{"formula": "Sc2Rh3In2", "sg": "R-3m, No. 166", "xc": "GGA-PBEsol", "volume [Å3/atom]": 17.9}
{"formula": "YMnSi", "sg": "P4/nmm, No. 129", "xc": "r²SCAN", "theoretical energy gap [eV]": 0.00}
{"formula": "InAl3N4", "sg": "P3m1", "xc": "WC", "volume [Å3/atom]": 11.8}
{"formula": "Nb2Ni", "sg": "I4/mcm", "xc": "HSE", "electronic DOS in a window of about ±0.2 eV centered on the Fermi energy [states/eV per atom]": 0.868, "polycrystalline shear modulus in the Voigt-Reuss-Hill approximation [GPa]": 59.89, "E_VRH [GPa]": 164.0, "elastic stiffness constant C11 [GPa]": 294.5, "elastic stiffness constant C12 [GPa]": 196.8, "elastic stiffness constant C13 [GPa]": 138.1}
{"formula": "TaCu2Al", "sg": "P4/mmm, No. 123", "case": "constrained to the TaCo2Al lattice", "xc": "WC", "average Fermi velocity [10⁵ m/s]": 5.907}
{"formula": "ZrZnSn", "sg": "P6_3/mmc, No. 194", "xc": "HSE", "formation energy per atom [eV/atom]": -0.28}
{"formula": "V2Pt", "sg": "Fmmm, No. 69", "xc": "r²SCAN", "electronic DOS in a window of about ±0.2 eV centered on the Fermi energy [states/eV per atom]": 1.119, "average Fermi velocity [10⁵ m/s]": 3.010}
{"formula": "NaSr2AcTe2Se2", "sg": "P2/m, No. 10", "xc": "HSE", "theoretical energy gap [eV]": 2.10}